Computed values

Task: estimate the HSE06 on r2SCAN geometries result for an In atom (neighbours O at 2.07, 2.12, 2.18 and 2.34 Å; nearest metal Ga at 3.28 Å; 2.12 Å from the defect) with the most spin in its sphere at an O vacancy holding one H (charge 0; as H on metal; the missing O was bonded to 4 In; nearest metals In at 2.1 Å, In at 2.2 Å, In at 2.6 Å, In at 2.7 Å and Ga at 3.6 Å) in InGaZnO$_{4}$ in a low-density amorphous state at 5.53 g/cm³ (remark: a learned potential made the glass; this form is never the stable one in HSE06).
Answer: spin-up minus spin-down s-electron count in the atomic PAW sphere 0.104 electrons, p-projected spin density integrated over the atomic PAW sphere 0.084 electrons and d spin density integrated over the atom's PAW sphere 0.009 electrons

Q: What does r2SCAN give for an O atom (neighbours Zn at 1.95 Å (which has 5 O), In at 2.09 Å (4 O), In at 2.21 Å (6 O); 2.86 Å from the defect) at an O vacancy (charge +1; the missing O was bonded to 3 In and 1 Zn; nearest metals In at 2.2 Å, In at 2.2 Å, Zn at 2.7 Å, In at 2.8 Å and Zn at 3.7 Å) in amorphous In-Ga-Zn oxide (In:Ga:Zn = 10:1:1) (remark: a learned potential made the glass; this form is never the stable one in HSE06)?
A: The spin-up minus spin-down s-electron count in the atomic PAW sphere is 0.008 electrons and the p-projected spin density integrated over the atomic PAW sphere is 0.097 electrons.

Task: estimate the LAK on r2SCAN geometries result for an O atom (neighbours In at 2.10 Å (which has 4 O), In at 2.24 Å (6 O), In at 2.42 Å (6 O), In at 2.50 Å (6 O); 3.35 Å from the defect) at an O vacancy (charge +1; the missing O was bonded to 4 In; nearest metals In at 2.1 Å, In at 2.2 Å, In at 2.6 Å, In at 2.6 Å and In at 3.7 Å) in amorphous In-Ga-Zn oxide (In:Ga:Zn = 3:1:1) (remark: a learned potential made the glass; it may ionize in a larger cell; this form is never the stable one in HSE06).
Answer: spin-up minus spin-down s-electron count in the atomic PAW sphere 0.004 electrons and p-projected spin density integrated over the atomic PAW sphere 0.053 electrons

Task: estimate the r2SCAN result for an O atom (neighbours Ga at 1.84 Å (which has 3 O), Zn at 1.96 Å (4 O), Zn at 1.97 Å (4 O), Zn at 2.16 Å (4 O); 2.79 Å from the defect) at an O vacancy (charge +1; the missing O was bonded to 2 Ga and 2 Zn; nearest metals Ga at 1.8 Å, Ga at 1.9 Å, Zn at 2.5 Å, Zn at 2.7 Å and Zn at 3.3 Å) in amorphous In-Ga-Zn oxide (In:Ga:Zn = 1:1:4) (remark: a learned potential made the glass; it may ionize in a larger cell; this form is never the stable one in HSE06).
Answer: spin-up minus spin-down s-electron count in the atomic PAW sphere 0.006 electrons and p-projected spin density integrated over the atomic PAW sphere 0.047 electrons

Task: estimate the r2SCAN result for a Zn atom (neighbours O at 1.90, 1.92 and 1.92 Å; nearest metal In at 2.73 Å; 1.96 Å from the defect) at an O vacancy (charge +1; the missing O was bonded to 2 In and 2 Zn; nearest metals Zn at 2.0 Å, In at 2.0 Å, In at 2.1 Å, Zn at 2.2 Å and Zn at 3.1 Å) in amorphous In-Ga-Zn oxide (In:Ga:Zn = 5:1:6) (remark: a learned potential made the glass; it may ionize in a larger cell; this form is never the stable one in HSE06).
Answer: spin-up minus spin-down s-electron count in the atomic PAW sphere 0.035 electrons, p-projected spin density integrated over the atomic PAW sphere 0.047 electrons and d spin density integrated over the atom's PAW sphere 0.010 electrons

Task: estimate the HSE06 on r2SCAN geometries result for an O atom (neighbours Ga at 1.86 Å (which has 4 O), Ga at 1.92 Å (4 O), Ga at 1.99 Å (5 O); 2.9 Å from the defect) at an O vacancy (charge +1; the missing O was bonded to 3 Ga; nearest metals Ga at 1.7 Å, Ga at 2.0 Å, Ga at 2.3 Å, Ga at 3.3 Å and Ga at 3.3 Å) in Ga$_{2}$O$_{3}$ in the amorphous state (remark: a learned potential made the glass; this form is never the stable one in HSE06).
Answer: spin-up minus spin-down s-electron count in the atomic PAW sphere 0.007 electrons and p-projected spin density integrated over the atomic PAW sphere 0.045 electrons

Task: estimate the r2SCAN result for an In atom (neighbours O at 2.09, 2.10, 2.11, 2.13, 2.23 and 2.31 Å; nearest metal Ga at 2.99 Å; 2.71 Å from the defect) at interstitial H (charge 0; as H on metal; nearest metals Ga at 1.9 Å, Ga at 2.5 Å, In at 2.7 Å, Ga at 2.7 Å and In at 2.7 Å) in amorphous In-Ga-O with In:Ga = 1:1 (remark: a learned potential made the glass; this form is never the stable one in HSE06).
Answer: spin-up minus spin-down s-electron count in the atomic PAW sphere -0.002 electrons, p-projected spin density integrated over the atomic PAW sphere -0.003 electrons and d spin density integrated over the atom's PAW sphere -0.001 electrons

Q: What does r2SCAN give for an O atom (neighbours Ga at 1.94 Å (which has 5 O), Ga at 2.10 Å (6 O), In at 2.25 Å (5 O), In at 2.28 Å (3 O); 2.38 Å from the defect) at an O vacancy holding one H (charge 0; as H on metal; the missing O was bonded to 2 In and 1 Ga; nearest metals Ga at 1.8 Å, In at 2.2 Å, In at 2.3 Å, Ga at 3.0 Å and Ga at 3.4 Å) in amorphous In-Ga-O with In:Ga = 1:2 (remark: a learned potential made the glass; this form is never the stable one in HSE06)?
A: The spin-up minus spin-down s-electron count in the atomic PAW sphere is 0.003 electrons and the p-projected spin density integrated over the atomic PAW sphere is 0.042 electrons.

Q: What does r2SCAN give for an O atom (neighbours Ga at 1.81 Å (which has 3 O), In at 2.07 Å (5 O), In at 2.17 Å (6 O); 2.75 Å from the defect) at an O vacancy (charge +1; the missing O was bonded to 2 Ga and 1 Zn; nearest metals Ga at 1.7 Å, Ga at 1.8 Å, Zn at 2.0 Å, Ga at 2.7 Å and Zn at 3.4 Å) in In-Ga-Zn oxide (amorphous, 1:3:2 metal atomic ratio) (remark: a learned potential made the glass; this form is never the stable one in HSE06)?
A: The spin-up minus spin-down s-electron count in the atomic PAW sphere is 0.003 electrons and the p-projected spin density integrated over the atomic PAW sphere is 0.041 electrons.

Task: estimate the HSE06 on r2SCAN geometries result for an O atom (neighbours Ga at 1.86 Å (which has 3 O), Ga at 1.86 Å (4 O), Ga at 2.18 Å (4 O); 2.16 Å from the defect) at an O vacancy (charge +1; the missing O was bonded to 3 Ga; nearest metals Ga at 1.2 Å, Ga at 1.8 Å, Ga at 3.3 Å, Ga at 3.6 Å and Ga at 3.6 Å) in amorphous In-Ga-O with In:Ga = 1:5 (remark: a learned potential made the glass; this form is never the stable one in HSE06).
Answer: spin-up minus spin-down s-electron count in the atomic PAW sphere 0.026 electrons and p-projected spin density integrated over the atomic PAW sphere 0.085 electrons

Task: estimate the LAK on r2SCAN geometries result for a Zn atom (neighbours O at 1.86, 1.98, 2.03 and 2.15 Å; H at 1.75 Å; nearest metal Zn at 3.04 Å; 1.75 Å from the defect) at interstitial H (charge 0; as H on metal; nearest metals Zn at 1.7 Å, In at 2.1 Å, Zn at 3.0 Å, Zn at 3.3 Å and In at 3.4 Å) in amorphous In-Zn-O with In:Zn = 2:1 (remark: a learned potential made the glass; the structure isn't a minimum in HSE06; this form is never the stable one in HSE06).
Answer: spin-up minus spin-down s-electron count in the atomic PAW sphere -0.018 electrons, p-projected spin density integrated over the atomic PAW sphere -0.003 electrons and d spin density integrated over the atom's PAW sphere 0.098 electrons

Task: estimate the LAK on r2SCAN geometries result for an In atom (neighbours O at 2.07, 2.09, 2.10, 2.14 and 2.39 Å; nearest metal Ga at 3.28 Å; 5.76 Å from the defect) at an O vacancy (charge +1; the missing O was bonded to 2 Ga and 1 Zn; nearest metals Ga at 1.8 Å, Zn at 2.1 Å, Ga at 2.2 Å, Zn at 2.8 Å and Ga at 3.2 Å) in In-Ga-Zn oxide (amorphous, 2:3:1 metal atomic ratio) (remark: a learned potential made the glass; it may ionize in a larger cell; this form is never the stable one in HSE06).
Answer: spin-up minus spin-down s-electron count in the atomic PAW sphere 0.002 electrons, p-projected spin density integrated over the atomic PAW sphere 0.000 electrons and d spin density integrated over the atom's PAW sphere 0.000 electrons

Q: What does r2SCAN give for a Zn atom (neighbours O at 1.91, 1.99, 2.04 and 2.18 Å; H at 1.73 Å; nearest metal Zn at 2.84 Å; 1.73 Å from the defect) at interstitial H (charge 0; as H on metal; nearest metals Zn at 1.7 Å, Zn at 1.8 Å, Zn at 2.9 Å, Zn at 3.2 Å and Zn at 3.2 Å) in amorphous In-Zn oxide (In:Zn = 1:5) (remark: a learned potential made the glass; this form is never the stable one in HSE06)?
A: The spin-up minus spin-down s-electron count in the atomic PAW sphere is -0.005 electrons, the p-projected spin density integrated over the atomic PAW sphere is -0.006 electrons and the d spin density integrated over the atom's PAW sphere is 0.074 electrons.

Task: estimate the HSE06 on r2SCAN geometries result for an O atom (neighbours Zn at 1.94 Å (which has 3 O), Zn at 1.97 Å (4 O), Zn at 2.05 Å (4 O), Zn at 2.14 Å (4 O); 2.52 Å from the defect) at interstitial H (charge 0; as H on metal; nearest metals Zn at 1.7 Å, Zn at 1.7 Å, Zn at 2.4 Å, Ga at 3.0 Å and Ga at 3.3 Å) in amorphous Ga-Zn-O with Ga:Zn = 1:5 (remark: a learned potential made the glass; this form is never the stable one in HSE06).
Answer: spin-up minus spin-down s-electron count in the atomic PAW sphere 0.005 electrons and p-projected spin density integrated over the atomic PAW sphere 0.162 electrons

Task: estimate the LAK on r2SCAN geometries result for an H atom (neighbours Ga at 1.59 Å (which has 4 O), Zn at 1.91 Å (3 O); nearest O at 2.83 and 2.83 Å) at an O vacancy holding one H (charge 0; as H on metal; the missing O was bonded to 2 Ga and 1 Zn; nearest metals Ga at 1.9 Å, Ga at 1.9 Å, Zn at 2.0 Å, Ga at 3.6 Å and Ga at 3.6 Å) in amorphous Ga-Zn-O with Ga:Zn = 1:1 (remark: a learned potential made the glass; it may ionize in a larger cell; this form is never the stable one in HSE06).
Answer: spin-up minus spin-down s-electron count in the atomic PAW sphere 0.013 electrons

Q: What does HSE06 on r2SCAN geometries give for an O atom (neighbours Ga at 1.97 Å (which has 5 O), Ga at 2.07 Å (4 O), Zn at 2.14 Å (4 O), In at 2.14 Å (4 O); 2.35 Å from the defect) with the most spin in its sphere at an O vacancy (charge +1; the missing O was bonded to 1 In, 1 Ga and 1 Zn; nearest metals Ga at 1.7 Å, Zn at 1.9 Å, In at 2.1 Å, Zn at 3.3 Å and In at 3.4 Å) in In-Ga-Zn oxide (amorphous, 2:1:2 metal atomic ratio) (remark: a learned potential made the glass; this form is never the stable one in HSE06)?
A: The spin-up minus spin-down s-electron count in the atomic PAW sphere is 0.012 electrons and the p-projected spin density integrated over the atomic PAW sphere is 0.078 electrons.

Q: What does LAK on r2SCAN geometries give for an O atom (neighbours Ga at 1.84 Å (which has 4 O), Zn at 2.06 Å (4 O), In at 2.25 Å (6 O); 2.88 Å from the defect) at interstitial H (charge 0; as H on metal; nearest metals Zn at 1.6 Å, Ga at 2.6 Å, Zn at 3.2 Å, Ga at 3.4 Å and In at 3.4 Å) in In-Ga-Zn oxide (amorphous, 1:2:1 metal atomic ratio) (remark: a learned potential made the glass; the structure isn't a minimum in HSE06; this form is never the stable one in HSE06)?
A: The spin-up minus spin-down s-electron count in the atomic PAW sphere is 0.004 electrons and the p-projected spin density integrated over the atomic PAW sphere is 0.082 electrons.

Q: What does LAK on r2SCAN geometries give for an In atom (neighbours O at 2.05, 2.06 and 2.11 Å; nearest metal Zn at 3.16 Å; 1.77 Å from the defect) with the most spin in its sphere at an O vacancy (charge +1; the missing O was bonded to 2 In and 2 Zn; nearest metals In at 1.8 Å, In at 2.3 Å, Zn at 2.5 Å, Zn at 2.9 Å and Zn at 2.9 Å) in amorphous In-Zn-O with In:Zn = 1:3 (remark: a learned potential made the glass; it may ionize in a larger cell; this form is never the stable one in HSE06)?
A: The spin-up minus spin-down s-electron count in the atomic PAW sphere is 0.092 electrons, the p-projected spin density integrated over the atomic PAW sphere is 0.072 electrons and the d spin density integrated over the atom's PAW sphere is 0.009 electrons.

Q: What does LAK on r2SCAN geometries give for an O atom (neighbours Ga at 1.78 Å (which has 3 O), Zn at 1.90 Å (4 O), In at 2.24 Å (6 O); 3.06 Å from the defect) at an O vacancy (charge +1; the missing O was bonded to 1 In, 1 Ga and 1 Zn; nearest metals Ga at 1.7 Å, In at 2.0 Å, Zn at 2.5 Å, Ga at 3.2 Å and Ga at 3.5 Å) in In-Ga-Zn oxide (amorphous, 1:4:1 metal atomic ratio) (remark: a learned potential made the glass; this form is never the stable one in HSE06)?
A: The spin-up minus spin-down s-electron count in the atomic PAW sphere is 0.003 electrons and the p-projected spin density integrated over the atomic PAW sphere is 0.078 electrons.

Q: What does HSE06 on r2SCAN geometries give for an In atom (neighbours O at 2.08, 2.15, 2.16, 2.22 and 2.25 Å; nearest metal In at 3.00 Å; 2.14 Å from the defect) at an O vacancy (charge +1; the missing O was bonded to 3 In; nearest metals In at 2.1 Å, In at 2.1 Å, In at 2.5 Å, Zn at 2.9 Å and In at 3.3 Å) in amorphous In-Ga-Zn oxide (In:Ga:Zn = 4:2:3) (remark: a learned potential made the glass; it may ionize in a larger cell; this form is never the stable one in HSE06)?
A: The spin-up minus spin-down s-electron count in the atomic PAW sphere is 0.039 electrons, the p-projected spin density integrated over the atomic PAW sphere is 0.032 electrons and the d spin density integrated over the atom's PAW sphere is 0.010 electrons.

Q: What does r2SCAN give for a Ga atom (neighbours O at 1.81, 1.87, 1.91 and 1.94 Å; nearest metal Ga at 3.11 Å; 2.3 Å from the defect) at interstitial H (charge 0; as H on metal; nearest metals Ga at 2.0 Å, Ga at 2.1 Å, Ga at 2.3 Å, Ga at 2.5 Å and Ga at 3.0 Å) in amorphous Ga-Zn-O with Ga:Zn = 5:1 (remark: a learned potential made the glass; this form is never the stable one in HSE06)?
A: The spin-up minus spin-down s-electron count in the atomic PAW sphere is -0.004 electrons, the p-projected spin density integrated over the atomic PAW sphere is -0.006 electrons and the d spin density integrated over the atom's PAW sphere is 0.001 electrons.

Task: estimate the HSE06 on r2SCAN geometries result for a Ga atom (neighbours O at 1.79, 1.83 and 1.84 Å; nearest metal Ga at 2.88 Å; 1.75 Å from the defect) at an O vacancy (charge +1; the missing O was bonded to 2 Ga and 1 Zn; nearest metals Ga at 1.7 Å, Ga at 1.7 Å, Zn at 2.2 Å, Zn at 2.7 Å and Zn at 3.6 Å) in amorphous Ga-Zn-O with Ga:Zn = 1:2 (remark: a learned potential made the glass; this form is never the stable one in HSE06).
Answer: spin-up minus spin-down s-electron count in the atomic PAW sphere 0.022 electrons, p-projected spin density integrated over the atomic PAW sphere 0.063 electrons and d spin density integrated over the atom's PAW sphere 0.017 electrons

Q: What does HSE06 on r2SCAN geometries give for a Zn atom (neighbours O at 1.85, 1.86 and 2.02 Å; nearest metal In at 3.05 Å; 2.39 Å from the defect) at an O vacancy (charge +1; the missing O was bonded to 1 In, 1 Ga and 2 Zn; nearest metals In at 1.8 Å, Zn at 2.4 Å, Zn at 2.4 Å, Ga at 2.7 Å and Zn at 3.4 Å) in In-Ga-Zn oxide (amorphous, 1:1:2 metal atomic ratio) (remark: a learned potential made the glass; this form is never the stable one in HSE06)?
A: The spin-up minus spin-down s-electron count in the atomic PAW sphere is 0.000 electrons, the p-projected spin density integrated over the atomic PAW sphere is 0.015 electrons and the d spin density integrated over the atom's PAW sphere is 0.018 electrons.

Task: estimate the HSE06 on r2SCAN geometries result for an In atom (neighbours O at 2.11, 2.15, 2.21, 2.21 and 2.22 Å; nearest metal Ga at 3.13 Å; 2.25 Å from the defect) at an O vacancy (charge +1; the missing O was bonded to 3 In and 1 Zn; nearest metals In at 2.0 Å, Zn at 2.1 Å, In at 2.3 Å, In at 2.3 Å and In at 3.7 Å) in In-Ga-Zn oxide (amorphous, 2:1:1 metal atomic ratio) (remark: a learned potential made the glass; it may ionize in a larger cell; this form is never the stable one in HSE06).
Answer: spin-up minus spin-down s-electron count in the atomic PAW sphere 0.023 electrons, p-projected spin density integrated over the atomic PAW sphere 0.016 electrons and d spin density integrated over the atom's PAW sphere 0.004 electrons